DFT results

## In2 La1 Pd4, film, in (101) orientation,, with a thickness of about 9 Å, orientation given in the ordered crystal's own axes
PBEsol results
D(E) averaged from about 0.2 eV below to about 0.2 eV above EF: 0.495 states/eV per atom

## monoclinic Fe1 S1 Se1 (space group P2₁/c, No. 14), point defect Sᵢ (q = 0), 24-atom supercell, elemental reference states
SevenNet-l3i5 (machine-learned potential) results
formation energy: 3.17 eV

## tetragonal Br2 Cl4 Pd1 Tl2 (space group I4/mmm, No. 139), (1 0 0) slab, thickness t = 10.4 Å
LDA results
calculated direct gap Eg,dir: 0.805 eV

## rhombohedral Ca1 Rh1 Sb2 (space group R3m, No. 160), (112̄0) slab, thickness t = 4.3 Å
PBEsol results
D(E) averaged from about 0.2 eV below to about 0.2 eV above EF: 0.960 states/eV per atom

## CaFeTaO5 (space group C2/c)
PBEsol results
unit cell dimension a: 6.784 Å
b-axis lattice constant: 9.085 Å
lattice constant c: 7.462 Å

## Mg3Cd3Zn2S8 (space group P-4), neutral Zn vacancy (site 1 of 2), 32-atom cell
PBEsol results
remark: doubtful: the moment doesn't fit the electron count, so bands are partly filled on this k-mesh
cell spin magnetic moment: 0.569 μB
highest spin moment of any atom: 0.068 μB

## orthorhombic Cu3 Ga2 Pd3 (space group Pmmm, No. 47), point defect Pd_{Ga} (q = 0), 32-site supercell
r2SCAN results
D(E) averaged from about 0.4 eV below to about 0.4 eV above EF: 0.266 states/eV per atom

## La2Rh4InSn3 (space group P-4m2), neutral In-on-Sn antisite (4-fold site), 30-atom cell, from the pure elements
HSE06 results
remark: doubtful: it includes the strain energy of another functional's geometry
formation energy: 0.43 eV

## orthorhombic Co1 P1 Ti1 (space group Pnma, No. 62)
HSEsol results
D(E) averaged from about 0.4 eV below to about 0.4 eV above EF: 0.220 states/eV per atom

## FeZn2 (space group Cmcm), (001) surface, 12.6 Å film
r2SCAN results
total magnetic moment per atom: 0.85 μB/atom

## orthorhombic Cr1 Mo1 Ti1 V5 (space group Immm, No. 71)
r2SCAN results
calculated band gap: 0.00 eV

## triclinic Cd2 Mg1 S4 Se2 Zn3 (space group P1, No. 1)
r2SCAN results
ρ_calc: 4.425 g/cc
⟨dNN⟩: 2.401 Å
unit cell dimension a: 6.518 Å
b-axis lattice constant: 6.942 Å
lattice constant c: 6.983 Å
mean Mg–neighbor distance (4 nearest neighbors): 2.464 Å